DFT results

We ran r2SCAN+rVV10 on Pb<sub>2</sub>IBrF<sub>2</sub> (P4mm) and found that its formation energy per atom is -1.78 eV/atom.

When B<sub>3</sub>Se<sub>4</sub>S (P2<sub>1</sub>/c) is calculated with r2SCAN+rVV10, the cell volume per atom is 23.5 A^3/atom.

When RbAg(NO<sub>3</sub>)<sub>2</sub> (C2) is calculated with r2SCAN meta-GGA, the formation energy per atom is -0.65 eV/atom.

When LiV<sub>3</sub>O<sub>6</sub> (Cm) is calculated with r2SCAN meta-GGA, the maximum local magnetic moment is 1.33 μ_B and the saturation magnetic polarisation J<sub>s</sub> is 0.48 T.

When TlBa<sub>2</sub>GdTe<sub>4</sub> (Fmm2) is calculated with r2SCAN+rVV10, the cell volume per atom is 39.2 A^3/atom.

We ran DFT (PBE) on Li10Be2O7 (P1) and found that its ρ is 2.02 g/cm3, its energy above the lowest-energy combination of other phases is 37 meV atom⁻¹ and its cohesive energy (E<sub>coh</sub>) is 4.38 eV/atom.

When Cs<sub>2</sub>Co<sub>2</sub>O<sub>5</sub> (R-3m) (double counting: fixed, kelvin: 600) is calculated with PBEsol+DMFT at 600 K with a fixed double counting, paramagnetic, the mass renormalisation factor within DMFT is 2.9, the DMFT Sommerfeld coefficient C<sub>el</sub>/T per formula unit is 101.2 mJ/(mol K²), the largest PM-state long-lived site magnetic moment along one axis calculated with DMFT is 1.5 μ_B and the largest unscreened (instantaneous) local moment along one axis within DMFT is 2.14 μ_B.

When Pd<sub>7</sub>Ga<sub>3</sub> (C2/m) is calculated with r2SCAN meta-GGA, the ρ is 10.82 g/cm3, the energy above the lowest-energy combination of other phases is 1 meV atom⁻¹, the cohesive energy (E<sub>coh</sub>) is 4.31 eV/atom and the total density of states (TDOS) at E<sub>F</sub> is 0.28 per eV per atom.

When FeOBr (Pmmn) is calculated with PET-OMat, harmonic (on a structure that the potential relaxed and DFT didn't), the lowest Γ-point optical phonon frequency from a machine-learned potential (negative if imaginary) is 58 cm⁻¹, the ω<sub>max</sub>(Γ) (MLIP, no LO-TO splitting) is 597 cm⁻¹, the lowest phonon frequency at cell-doubling wavevectors from a machine-learning potential (negative if imaginary) is 16 cm⁻¹, the MLIP minimum phonon frequency ω<sub>min</sub> (negative if imaginary, otherwise 0) is 0 cm⁻¹, the phonon ω<sub>max</sub> (MLIP) is 597 cm⁻¹ and the ⟨ω<sub>ph</sub>⟩ (ML potential) is 240 cm⁻¹.

We ran r2SCAN meta-GGA on Sc2TiBeC4 (Immm) and found that its modulus of rigidity is 146 GPa and its elastic modulus (E) is 348 GPa.

When MnCoPt (P4/nmm) is calculated with r2SCAN meta-GGA, the ρ is 12.63 g/cm3, the cohesive energy (E<sub>coh</sub>) is 4.83 eV/atom and the total density of states (TDOS) at E<sub>F</sub> is 0.484 per eV per atom.

When Na<sub>2</sub>Ni<sub>2</sub>O<sub>4</sub>I (P-1) is calculated with r2SCAN meta-GGA (remark: the magnetic order is undecided), the magnetization M is 0.00 Bohr magnetons per atom.

When VIBr2 (P-1) is calculated with r2SCAN+U, the formation energy per atom is -0.90 eV/atom.

We ran r2SCAN meta-GGA on SrGeB2O6 (P4cc) (no spin) and found that its formation energy per atom is -2.49 eV/atom.

We ran a learned potential, on a structure that the potential relaxed and DFT didn't on monoclinic Li5 O3 Rb1 (Pm, No. 6) and found that its MLIP-relaxed volume (no DFT relaxation) is 11.85 A^3/atom, its formation energy from a machine-learning potential on its own relaxed structure without DFT relaxation is -1.789 eV/atom and its machine-learned force field energy above the hull of competing phases (MLFF-optimised geometry, not optimised by DFT) is 139 meV atom⁻¹.

We ran r2SCAN meta-GGA on PuAu<sub>2</sub>Si<sub>2</sub> (I4/mmm) and found that its formation energy per atom is -0.52 eV/atom.

When TeO<sub>3</sub> (Fddd) is calculated with DFT (PBE), the magnetization M is 0.00 Bohr magnetons per atom.

When SrNiSbH (Pnma) is calculated with r2SCAN meta-GGA, the ρ is 6.00 g/cm3, the energy above the lowest-energy combination of other phases is 39 meV atom⁻¹, the cohesive energy (E<sub>coh</sub>) is 3.43 eV/atom and the total density of states (TDOS) at E<sub>F</sub> is 0.38 per eV per atom.

When LiIrIn<sub>4</sub> (Cmme) is calculated with r2SCAN meta-GGA, the ρ is 8.41 g/cm3, the cohesive energy (E<sub>coh</sub>) is 3.26 eV/atom and the total density of states (TDOS) at E<sub>F</sub> is 0.29 per eV per atom.

We ran r2SCAN+rVV10 on Cs<sub>3</sub>AuPb<sub>4</sub> (P-4m2) and found that its bulk modulus K is 15 GPa.

When K<sub>4</sub>Ni<sub>3</sub>F<sub>11</sub> (Cmmm) is calculated with r2SCAN+U, the magnetization M is 0.00 Bohr magnetons per atom.

When BaNd<sub>2</sub>PtO<sub>5</sub> (P4/mbm) is calculated with DFT (PBE), the formation energy per atom is -2.57 eV/atom.

We ran r2SCAN+rVV10 on ThCCl (C2/m) and found that its magnetization M is 0.00 Bohr magnetons per atom.

When CrOs (Pm-3m) is calculated with r2SCAN meta-GGA, the formation energy per atom is 0.21 eV/atom.